First-principles data

At the r²SCAN level, SrPt2In (R-3m, No. 166) shows a dNN(Pt–In) of 2.71 Å and a dNN(Sr–Pt) of 3.09 Å.